Calculated properties

Q: What does SevenNet-0 (machine-learned potential) give for Mg6CdSn (P4/mmm)?
A: The formation energy is -0.1 eV per atom.

Task: estimate the PBE result for Dy2CoC4 (Ibam).
Answer: lattice constant a 7.435 Å, lattice constant b 9.642 Å and lattice constant c 5.055 Å

Q: What does PBEsol give for Zr2Ni2GeSi3 (Pm)?
A: The volume is 15 Å³ per atom.

Q: What does rev-vdW-DF2 give for ordered GeS0.25Se0.75 (Pm) (-1.6% biaxial strain in the (001) plane) (remark: doubtful: the k-points may have missed a band edge, or a crossing of bands)?
A: The mean electron effective mass is 0.21 electron masses.

Task: estimate the PBEsol result for Zn6S5Te (P3m1).
Answer: formation energy -0.7 eV per atom

Task: estimate the LDA result for MoReS2Se2 (P3m1).
Answer: formation energy -0.6 eV per atom

Task: estimate the PBEsol result for a sheet of ordered In0.5Ga0.5S (+2% biaxial strain in its plane) (remark: doubtful).
Answer: electron affinity 4.5 eV

Task: estimate the LDA result for ordered Ge0.25Si0.75O2 (Cmmm) (+2.25% shear strain between [010] and [001]).
Answer: energy relative to the unstrained cell 2.529 meV/atom and shear stress 4.425 GPa

Task: estimate the PET-OMAD-S (machine-learned potential) result for In3Al3P4As2 (Cm).
Answer: bulk modulus 68 GPa

Task: estimate the LAK result for ordered Cd0.2Zn0.8O (I-4m2) (on the lattice of MgZn4O5).
Answer: calculated smallest direct gap 0.997 eV

Task: estimate the r2SCAN+D3(BJ) result for W3ZrS4Te4 (P3m1).
Answer: formation energy -0.6 eV per atom

Task: estimate the PBEsol result for CoPdNi2Ge4 (Pm) (-2.4% biaxial strain in the (001) plane).
Answer: longest distance from Ge to its first shell of neighbours 2.713 Å and strain normal to the (001) plane 2.869 %

Task: estimate the SevenNet-l3i5 (machine-learned potential) result for Al3P3N8 (P-6).
Answer: formation energy -0.8 eV per atom

Task: estimate the PW91 result for AgIn5S8 (F-43m) (-1% biaxial strain in the (001) plane).
Answer: density of states within about 0.4 eV of the Fermi level 0.049 states/eV per atom, energy relative to the unstrained cell 0.615 meV/atom and mean in-plane stress, positive in tension -0.432 GPa

Q: What does rVV10 give for GeTi3C3Sn (P3m1)?
A: The formation energy is 0.0 eV per atom.

Task: estimate the LDA result for ordered Ga0.5Al0.5N (R3m) (+3% biaxial strain in the (0001) plane).
Answer: hole mass (harmonic mean over directions) 0.593 m_e, energy relative to the unstrained cell 27.33 meV/atom and mean in-plane stress, positive in tension 12.95 GPa

Task: estimate the rigid-ion Morse (force field) result for Al2O3 (R-3) (+1.6% biaxial strain in the (0001) plane, other dimensions held).
Answer: energy relative to the unstrained cell 9.229 meV/atom and mean in-plane stress, positive in tension 10.32 GPa

Task: estimate the PET-OMat-S (machine-learned potential) result for IrPtSi2 (Pmc21).
Answer: bulk modulus 196 GPa

Task: estimate the HSE06 result for a sheet of BeSiCS.
Answer: calculated smallest direct gap 2.655 eV

Q: What does PBE give for SnSi11 (Cm) (remark: doubtful: the gap is so narrow that the bands may be crossed or inverted)?
A: The calculated band gap is 0.1 eV.

Q: What does PBEsol give for BaCaTi2O6 (I-42m) (+2.4% biaxial strain in the (100) plane)?
A: The lattice constant c is 8.059 Å, the density is 5.005 g/cm³, the mean distance to the nearest neighbour is 2.104 Å, the shortest distance from O to its first shell of neighbours is 1.963 Å, the longest distance from O to its first shell of neighbours is 2.016 Å and the strain normal to the (100) plane is -1.543 %.

Q: What does r2SCAN give for a sheet of MoReS4 (+1% uniaxial strain along a shortest lattice vector) (remark: without LO-TO splitting)?
A: The highest zone-center phonon frequency is 425 cm⁻¹.

Task: estimate the MACE-MPA-0 (machine-learned potential) result for InGaN2 (R3m).
Answer: formation energy -0.2 eV per atom

Q: What does PBE give for Tl2As2TiS6 (P-3)?
A: The bulk modulus is 27 GPa.

Q: What does r2SCAN+D3(BJ) give for VPtSe2Te2 (Pm) (remark: doubtful: it includes the strain energy of another functional's geometry)?
A: The formation energy is -0.5 eV per atom.

Q: What does MACE-MPA-0 (machine-learned potential) give for AgInFe4O8 (F-43m) (remark: not the ground state; without LO-TO splitting)?
A: The highest zone-center phonon frequency is 578 cm⁻¹.

Q: What does PBEsol give for MgCdHgTe3 (P3m1)?
A: The lowest optical phonon at the zone centre (negative if imaginary) is 21.51 cm⁻¹.

Task: estimate the WC result for Ir2Ni (P-3m1) (on the lattice of Co2Ni).
Answer: calculated band gap 0.0 eV

Q: What does LDA give for ScIn2AlO6 (Cm) (+2% biaxial strain in the (010) plane)?
A: The longest distance from Sc to its first shell of neighbours is 2.197 Å and the strain normal to the (010) plane is -1.300 %.

Q: What does WC give for HfSi3O8 (C2) (-1.6% uniaxial strain along [001])?
A: The calculated smallest direct gap is 5.583 eV.

Q: What does r2SCAN give for W3Ge2Si4 (C2/m) (+4.5% shear strain between [001] and [010])?
A: The calculated band gap is 0.0 eV.

Task: estimate the PBE0@PBE result for NaC (I41/acd).
Answer: calculated band gap 5.4 eV